SevenNet-0 (machine-learned potential) gives NiCoRuSi6 in I4mm a mean atomic volume of 13.8 A^3/atom.
MS2 gives Al2ScLaO6 in P4/mmm a computed minimum vertical band gap of 2.860 eV.
PBE predicts that a sheet of MoS2 (-1.5% uniaxial strain along a shortest lattice vector) has an E_vac − E_CBM of 4.20 eV.
r2SCAN predicts that AlNiPtAs in Pmn21 has a density of states within about 0.2 eV of the Fermi energy of 0.296 states/eV per atom.